Simulation summary

Crystal	Space group	System	Theory	Remark	Result
TiTaAl4	Amm2	-	AM05	-	density of states N(E) averaged over approximately E_F ± 0.2 eV 0.578 states/eV per atom
hexagonal PdTe	-	(11-20) facet, film 6.3 angstroms in thickness	DFT (LDA)	-	density of states N(E) averaged over approximately E_F ± 0.2 eV 0.455 states/eV per atom
Zn	-	(0001) slab, ≈7 Å thick, Zn → Hg substitution at the outermost Zn sites	DFT-PBE	doubtful	density of states N(E) averaged over approximately E_F ± 0.2 eV 0.268 states/eV per atom
NiAg3	Pm-3m	(111) facet, film 9.0 angstroms in thickness	DFT-r2SCAN	doubtful	density of states N(E) averaged over approximately E_F ± 0.2 eV 0.479 states/eV per atom
Pt2Al3	-	(10-10) slab, with a thickness of about 11 Å	DFT-PBE	-	density of states N(E) averaged over approximately E_F ± 0.2 eV 0.291 states/eV per atom
Pt2Ni	P-3m1	(0001) surface, 19.4 Å film	DFT-PBE	-	density of states N(E) averaged over approximately E_F ± 0.2 eV 1.387 states/eV per atom; spin polarization around the Fermi energy -52.00 %; maximum local spin moment 0.923 μB
TaSe2	P6_3/mmc	2D sheet, 3-layer slab	PBE+D3(BJ)	-	density of states N(E) averaged over approximately E_F ± 0.2 eV 0.804 states/eV per atom
ordered Hf0.5Zr0.5Se2	R-3m	(11-20) facet, film 9.9 angstroms in thickness	DFT-PBEsol	-	density of states N(E) averaged over approximately E_F ± 0.2 eV 0.167 states/eV per atom
orthorhombic PtSi	Pnma	(010) surface, 9.0 Å film	DFT-PBEsol	-	density of states N(E) averaged over approximately E_F ± 0.2 eV 0.362 states/eV per atom
GaNbSi2	P2_1	(001) facet, film 10.0 angstroms in thickness	DFT-PBE	-	density of states N(E) averaged over approximately E_F ± 0.2 eV 0.398 states/eV per atom
ZrTiNbN3	P3m1	-	DFT-PBEsol	-	density of states N(E) averaged over approximately E_F ± 0.2 eV 0.395 states/eV per atom
NbGeCSi	P3m1	-	DFT-PBE	-	density of states N(E) averaged over approximately E_F ± 0.2 eV 0.363 states/eV per atom; average Fermi velocity 5.643 10⁵ m/s
HfTiSi2	Pmc21	(010) surface, 10.2 Å film	revPBE	-	density of states N(E) averaged over approximately E_F ± 0.2 eV 0.676 states/eV per atom
3R-NbS2	-	2D sheet, 4-layer slab	DFT (LDA)	-	density of states N(E) averaged over approximately E_F ± 0.2 eV 0.923 states/eV per atom
Si2CGe	R3m	(11-20) surface, 6.7 Å film	DFT-PBEsol	-	density of states N(E) averaged over approximately E_F ± 0.2 eV 0.321 states/eV per atom
Ti3CoPd2Ge3	Amm2	-	DFT-r2SCAN	-	density of states N(E) averaged over approximately E_F ± 0.2 eV 0.704 states/eV per atom